Sr2CaTeO6 in P21/c, calculated at 600 K by r2SCAN => ω at 50% κph accumulation 57 cm-1, ω at 90% κph accumulation 167 cm-1
benitoite-type BaSnSi3O9, calculated at 600 K by r2SCAN => ω at 50% κph accumulation 53 cm-1, ω at 90% κph accumulation 309 cm-1
BaCuV2O7 in Pnma, at 300 K by r2SCAN => ω at 50% κph accumulation 57 cm-1, ω at 90% κph accumulation 264 cm-1
PtAs2 (platinum diarsenide) in Pa-3, calculated at 600 K by r2SCAN => ω at 50% κph accumulation 65 cm-1, ω at 90% κph accumulation 126 cm-1